{"compound": "InNbO4 (indium niobium oxide)", "space_group": "P2/c", "method": "vdW-DF3-opt1", "calculated widest gap near the Fermi level [eV]": 3.219, "calculated gap between filled and empty levels [eV]": 3.219}
{"compound": "intermetallic Ta2V3Ni", "space_group": "R-3m", "system": "neutral Ta-on-Ni antisite (Ta_{Ni}), 24-atom host supercell", "method": "r²SCAN", "mean outward shift of the defect site's first shell of neighbours [Å]": 0.065, "largest shift of a host atom [Å]": 0.066}
{"compound": "ZrP2O6F2", "space_group": "P-3m1", "system": "2D sheet, layer count 1", "method": "HSE06+D3", "electron affinity [eV]": 3.07}
{"compound": "α-cristobalite GeO2", "space_group": "P41212", "system": "Ge-site W (W_{Ge}), 1-in-8 replacement", "method": "OFR2", "calculated widest gap near the Fermi level [eV]": 3.223, "calculated gap between filled and empty levels [eV]": 0.000, "measured": "undoped GeO2 (amorphous): optical gap = 5.63 eV"}
{"compound": "BaMgAg2In2", "space_group": "C2/m", "system": "Sr substituting for Ba, 1 in 4", "method": "HSE", "remark": "doubtful: it includes the strain energy of another functional's geometry", "substitution energy [eV]": 0.15}
{"compound": "CaRuBN(100) slab", "space_group": "P4/nmm", "system": "3.6-Å-thick slab", "method": "HSE", "density of states within about 0.2 eV of the Fermi level [states/eV per atom]": 0.536}
{"compound": "Ag9Ga2Sn", "space_group": "P4/mmm", "system": "neutral Ag vacancy (site 2 of 4), 24-atom cell, from the pure elements", "method": "r²SCAN", "remark": "doubtful", "formation energy [eV]": 0.49}
{"compound": "Ru5Pt", "space_group": "P-6m2", "system": "(11-20) surface, 5.4 Å film", "method": "r²SCAN", "mean distance to the nearest neighbour [Å]": 2.516, "distance between the film's outermost nuclei [Å]": 4.042, "shortest distance between two atoms [Å]": 2.454}
{"compound": "CoPtSe4 (cobalt platinum selenide)", "space_group": "P2/m", "system": "2D sheet, layer count 1", "method": "optPBE-vdW", "density of states within about 0.2 eV of the Fermi level [states/eV per atom]": 0.876}
{"compound": "BaMgAuZn", "space_group": "R3m", "system": "(11-20) surface, 7.0 Å film", "method": "r²SCAN", "surface energy [J/m²]": 0.69}
{"compound": "intermetallic LaFe", "space_group": "P63/mmc", "method": "GGA-PBEsol", "lattice constant a [Å]": 3.941, "lattice constant c [Å]": 14.15}
{"compound": "intermetallic Ba2Zn", "space_group": "I4/mcm", "method": "LDA", "formation energy [eV per atom]": 0.01}
{"compound": "HfZrTi2N4 (hafnium zirconium titanium nitride)", "space_group": "R-3m", "system": "(11-20) face, 7.8-Å-thick slab", "method": "HSE", "density of states within about 0.2 eV of the Fermi level [states/eV per atom]": 0.302}
{"compound": "ZnHg3S2Se2", "space_group": "C2", "method": "Stillinger-Weber (force field)", "bulk modulus [GPa]": 64}
{"compound": "TlCdInBr6 (thallium cadmium indium bromide)", "space_group": "P312", "system": "(11-20) face, 14.0-Å-thick slab", "method": "HSE", "ionization energy [eV]": 7.73}
{"compound": "Ti2PtNiGe2 (titanium platinum nickel germanide)", "space_group": "P-4m2", "system": "Ge-site Bi (Bi_{Ge}), 1-in-8 replacement", "method": "PET-OMat-S (machine-learned potential)", "substitution energy [eV]": 1.37}
{"compound": "Ni5Si2 (nickel silicide)", "space_group": "Cccm", "method": "SCAN+rVV10", "density of states within about 0.4 eV of the Fermi level [states/eV per atom]": 0.571}
{"compound": "MgB2S4(100) slab", "space_group": "I4/m", "system": "13.5-Å-thick slab", "method": "HSE", "electron affinity [eV]": 3.50}
{"compound": "FePd5Sb (iron palladium antimonide)", "space_group": "P4/mmm", "system": "Fe-site Os (Os_{Fe}), 1-in-4 replacement", "method": "r²SCAN", "density of states within about 0.4 eV of the Fermi level [states/eV per atom]": 0.486, "spin polarisation near the Fermi level [%]": -17.97, "largest spin moment on one atom [μB]": 3.573}
{"compound": "intermetallic Mg12AuIn3", "space_group": "P4/mmm", "system": "neutral In monovacancy (V_{In}) (site 2 of 2), 32-atom supercell, referenced to the pure elements", "method": "MACE-MPA-0 (machine-learned potential)", "formation energy [eV]": 1.10}
{"compound": "intermetallic Pt3Al2", "space_group": "P63/mmc", "method": "SOGGA", "remark": "doubtful: it includes the strain energy of another functional's geometry", "formation energy [eV per atom]": -0.81}
{"compound": "intermetallic TiV2", "system": "(110) slab, roughly 9 Å in thickness, outermost Ti sites occupied by Zr", "method": "r²SCAN", "density of states within about 0.2 eV of the Fermi level [states/eV per atom]": 1.568}
{"compound": "intermetallic Au5Zn2", "space_group": "C2/c", "method": "vdW-DF2", "remark": "doubtful: it includes the strain energy of another functional's geometry", "formation energy [eV per atom]": 0.01}
{"compound": "intermetallic Sr5Ca", "space_group": "P4/mmm", "method": "PET-MAD-S 1.6 (machine-learned potential)", "remark": "doubtful: it relaxed to a cell whose proportions differ from the given one's by over 8%", "volume [Å³ per atom]": 53.7}
{"compound": "Cd2ZnSe3 (cadmium zinc selenide)", "space_group": "Imm2", "system": "(010) face, 18.9-Å-thick slab", "method": "HSE12", "ionization energy [eV]": 6.35}
{"compound": "Ir3RhCo4", "space_group": "R3m", "method": "PET-OMat-S (machine-learned potential)", "elastic constant C44 [GPa]": 106.0, "Poisson's ratio (Hill average)": 0.274, "longitudinal speed of sound in a polycrystal [km/s]": 5.367, "transverse speed of sound in a polycrystal [km/s]": 2.993, "elastic Debye temperature [K]": 422.6}
{"compound": "Pt2PdGe (platinum palladium germanide)", "space_group": "Fmmm", "system": "Pt-site Ag (Ag_{Pt}) (13-fold site), 1-in-16 replacement", "method": "r²SCAN+rVV10", "density of states within about 0.4 eV of the Fermi level [states/eV per atom]": 0.303}
{"compound": "ZnIn5Te8", "space_group": "C2", "system": "neutral In vacancy (site 1 of 4), 28-atom cell, from the pure elements", "method": "GGA-PBEsol", "formation energy [eV]": 0.51}
{"compound": "K5LiSbAs", "space_group": "R3m", "method": "WC", "electron effective mass [electron masses]": 0.13}
{"compound": "CrB-type YSi", "space_group": "Cmcm", "system": "(001) surface, 22.8 Å film", "method": "v2-sregTM", "calculated band gap [eV]": 0.00, "measured": "bulk YSi (Cmcm): band gap = 0 eV (metallic, no gap)"}
{"compound": "Cd2Zn4S2Te3Se", "space_group": "C2", "method": "r²SCAN+SOC", "remark": "doubtful: it includes the strain energy of another functional's geometry", "energy of mixing from CdZn2STe2 and CdZn2SSe2 in the C222 structure [meV/atom]": 8.923}
{"compound": "Sc6AsS5", "space_group": "C2/m", "method": "mBEEF", "remark": "doubtful: it includes the strain energy of another functional's geometry", "formation energy [eV per atom]": -1.91}